formula, system, theory, remark, KIE (kH/kD) of the forward reaction at 125 °C, KIE (kH/kD) of the forward reaction at 400 °C, factor by which the reverse reaction is faster with hydrogen than with deuterium at 125 °C, factor by which the reverse reaction is faster with hydrogen than with deuterium at 400 °C
oxygen vacancy (V_O) close to the interface between amorphous La2O3 and amorphous SiO2, "5.9 Å into the amorphous SiO2 from interface 1, total charge 0, reaction: Si-Si + H2 → Si-H + H-Si", r2SCAN + harmonic transition-state theory, one path at one site in one model; only H's modes are counted; no tunnelling; not checked against measurements, 1.6, 1.9, 2.7, 1.9